Computed values

With DD-PBE0 on HSE06 geometries, we obtain for a S_{O}-Fᵢ pair in monoclinic hafnia in P2₁/c (charge 0, spin 1/2, on the O site with 3 Hf at a mean 2.08 Å, about C1 symmetry, nucleus: S with 3 O at 2.24 to 2.53 Å, 4 Hf at 2.45 to 2.64 Å and 1 F at 2.54 Å, part of the defect and with the most spin) (remark: this charge is never the stable one) an e²Qq/h of ³³S of -29.6 MHz and an atomic spin population (Voronoi partitioning) of 0.515 electrons.

With r²SCAN on HSE06 geometries, we obtain for a Ge_{Si}-S_{Si} pair in diamond cubic silicon in Fd3̄m (charge +1, spin 1/2, about C3v symmetry, nucleus: S with 3 Si at 2.34 Å, part of the defect, 2.87 Å from the atom with the most spin) an e²Qq/h of ³³S of 14.7 MHz and an atomic spin population (Voronoi partitioning) of 0.052 electrons.

Calculations on a S_{O}-Zr_{Si} pair in alpha-quartz silica (charge +1, spin 1/2, about C1 symmetry, nucleus: S with 1 Si at 2.13 Å and 1 Zr at 2.75 Å, part of the defect and with the most spin) with r²SCAN on HSE06 geometries yield an e²Qq/h of ³³S of -38.4 MHz and an atomic spin population (Voronoi partitioning) of 0.852 electrons.

Calculations on a S_{N}-Zr_{Al} pair in wurtzite aluminum nitride (charge -1, spin 1/2, about C1 symmetry, nucleus: S with 3 Al at 2.18 to 2.19 Å and 1 Zr at 2.42 Å, part of the defect, 2.42 Å from the atom with the most spin) with PBEsol on HSE06 geometries (remark: the ground state is unsure) yield an e²Qq/h of ³³S of 3.30 MHz and an atomic spin population (Voronoi partitioning) of 0.067 electrons.

Calculations on S_{O} in monoclinic zirconium dioxide in P2₁/c (charge +3, spin 1/2, on the O site with 3 Zr at a mean 2.09 Å, about C1 symmetry, nucleus: S with 1 O at 1.64 Å and 4 Zr at 2.52 to 3.09 Å, part of the defect and with the most spin) with HSE06 (remark: this charge is never the stable one; the sign means little, as η is near 1) yield an e²Qq/h of ³³S of 45.3 MHz and a nuclear quadrupole coupling asymmetry η of 0.95.

With DD-PBE0 on HSE06 geometries, we obtain for O on C's site next to S on C's site in C in Fd-3m (charge +1, spin 1/2, about Cs symmetry, nucleus: S with 3 C at 1.68 to 1.72 Å, part of the defect, 2.71 Å from the atom with the most spin) an e²Qq/h of ³³S of 42.8 MHz and an atomic spin population (Voronoi partitioning) of 0.021 electrons.

Calculations on S_{O} in HZO in Pc (polar orthorhombic phase, Hf and Zr in alternate (001) planes, charge +1, spin 1/2, on the O site with 2 Hf and 1 Zr at a mean 2.11 Å, about C1 symmetry, nucleus: S with 2 Hf at 2.37 to 2.47 Å, 1 Zr at 2.50 Å and 2 O at 2.60 to 2.65 Å, part of the defect and with the most spin) with HSE06 (remark: this charge is never the stable one) yield an e²Qq/h of ³³S of -37.4 MHz, a nuclear quadrupole coupling asymmetry η of 0.11, an atomic spin population (Voronoi partitioning) of 0.654 electrons, an integrated s spin density inside the atomic PAW sphere of 0.015 electrons and a spin-up minus spin-down p occupation in the atom's PAW sphere of 0.434 electrons.

Calculations on a S_{O}-Zn_{Ga} pair in monoclinic gallium(III) oxide (charge 0, spin 1/2, on the Ga site with 4 O at a mean 1.84 Å and the O site with 3 Ga at a mean 1.91 Å, about Cs symmetry, nucleus: S with 1 Zn at 2.31 Å and 2 Ga at 2.31 to 2.32 Å, part of the defect and with the most spin) with PBEsol on HSE06 geometries (remark: this charge is never the stable one) yield an e²Qq/h of ³³S of -28.8 MHz and an atomic spin population (Voronoi partitioning) of 0.590 electrons.